First-principles data

- bare Ta(110) substrate, ordered monolayer of the sulfonic acid C4H10O3S (R-SO3H → RSO3* + ½ H2, R = butyl), 5.21 molecules/nm², 2 per cell: rev-vdW-DF2 (remark: this kind of calculation missed its lab check; such changes were mostly too negative) work function change upon coating -2.68 eV
- α-Al₂O₃(0001) hydroxylated to 15.3 bridge-bonded OH per nm², ordered monolayer of the silanetriol C6H7F9O3Si (O-H* + R-Si(OH)3 → O-Si(OH)2R* + H2O, R = 1H,1H,2H,2H-perfluorohexyl), 3.41 molecules/nm², 2 per cell: optB88-vdW on rev-vdW-DF2 geometries (remark: this kind of calculation missed its lab check; such changes were mostly too negative; the silanes aren't cross-linked) work function shift ΔΦ on coating (vacuum-level step, excluding band bending) 1.30 eV